hydroxylated (-111) face of monoclinic-phase HfO2 bearing 2.3 terminal and 2.3 bridging OH groups per square nanometer, Si atom (in Cl3Si; bonded to 3 Cl, and to 2 O of the surface) of reacted SiCl4 (split into Cl3Si (on Hf and O) and Cl (on Hf)), surface coverage 0.76 nm⁻² | r2SCAN ΔSCF on r2SCAN+rVV10 geometries (remark: its lab check passed, but had no case like this; other products may be lower) | core-level Si 2p3/2 binding energy (from the vacuum level of the adsorbate-free surface, calibrated to one measured line): 108.53 eV
bare Si(100) in the p(2×2) buckled-dimer reconstruction, Si atom (in C3H10NSi; bonded to N and 3 C) of reacted SiMe3(NHSiMe3) (split into C3H9Si (on Si) and C3H10NSi (on Si)), surface coverage 0.85 nm⁻² | r2SCAN ΔSCF on r2SCAN+rVV10 geometries (remark: its lab check passed, but had no case like this; other products may be lower) | core-level Si 2p3/2 binding energy (from the vacuum level of the adsorbate-free surface, calibrated to one measured line): 105.41 eV | core-level Si 2p3/2 binding-energy shift (relative to the substrate's own line): 1.16 eV | initial-state part of the Si 2p3/2 shift (relative to the substrate's own line): -0.49 eV | final-state (screening) part of the Si 2p3/2 shift (relative to the substrate's own line): 1.65 eV
bare Mo(110), Si atom (in SiH3; bonded to 3 H, and to 3 Mo of the surface) of the adsorbed product of the step SiH4 → SiH3* + H*, coverage 0.89 per nm² | RPBE ΔSCF on r2SCAN+rVV10 geometries (remark: its lab check passed, but had no case like this; the product may have lower forms) | core-level Si 2p3/2 binding energy (from the Fermi level, calibrated to one measured line): 99.74 eV
bare NiSi(010), in the setting Pnma, whose b is the shortest axis, Si atom (in SiH; bonded to H, and to 4 Ni and Si of the surface) of reacted SiH2 (split into SiH (on Ni and Si) and H (on Ni)), coverage 0.89 per nm² | RPBE ΔSCF on r2SCAN+rVV10 geometries (remark: its lab check passed, but had no case like this; the thin slab distorts; the surface is metastable, as it has a lower form; other products may be lower) | core-level Si 2p3/2 binding energy (from the Fermi level, calibrated to one measured line): 99.81 eV | core-level Si 2p3/2 binding-energy shift (relative to the substrate's own line): 0.13 eV
beta-Si3N4 (0001) (clean surface), Si atom (in C3H9Si; bonded to 3 C, and to N of the surface) of the adsorbed product of the step SiMe3(NMe2) → SiMe3* + NMe2*, surface coverage 0.67 nm⁻² | HSE06 ΔSCF on r2SCAN+rVV10 geometries (remark: its lab check passed, but had no case like this; the surface is metastable, as it has a lower form; the product may have lower forms) | core-level Si 2p3/2 binding energy (from the vacuum level of the adsorbate-free surface, calibrated to one measured line): 106.67 eV | core-level Si 2p3/2 binding-energy shift (relative to the substrate's own line): -0.14 eV
ZrO2(-111) (monoclinic, clean surface), Si atom (bonded to N and 3 C; one of 2 alike) of intact adsorbed SiMe3(NHSiMe3), surface coverage 0.75 nm⁻² | r2SCAN ΔSCF on r2SCAN+rVV10 geometries (remark: its lab check passed, but had no case like this; at best metastable, as a reacted form is lower) | core-level Si 2p3/2 binding energy (from the vacuum level of the adsorbate-free surface, calibrated to one measured line): 106.02 eV
amorphous SiO2 after drying, with 1.4 free OH/nm² and exposed, strained Si centers, surface Si atom (bonded to 4 O, and to O of the adsorbate; 1.5 Å below the adsorbate-free surface's top heavy atom) beside intact adsorbed EtOH, surface coverage 0.69 nm⁻² | r2SCAN ΔSCF on r2SCAN+rVV10 geometries (remark: its lab check passed, but had no case like this; one small patch, and a learned potential made the glass; the surface is metastable, as it has a lower form) | core-level Si 2p3/2 binding energy (from the vacuum level of the adsorbate-free surface, calibrated to one measured line): 109.58 eV | core-level Si 2p3/2 binding-energy shift (relative to the substrate's own line): 0.77 eV | initial-state part of the Si 2p3/2 shift (relative to the substrate's own line): 0.93 eV | final-state (screening) part of the Si 2p3/2 shift (relative to the substrate's own line): -0.16 eV
clean TiN(100) surface, Si atom (bonded to 3 H and Si, and to N of the surface) of intact adsorbed Si2H6, surface coverage 0.86 nm⁻² | RPBE ΔSCF on r2SCAN+rVV10 geometries (remark: its lab check passed, but had no case like this) | core-level Si 2p3/2 binding energy (from the Fermi level, calibrated to one measured line): 101.32 eV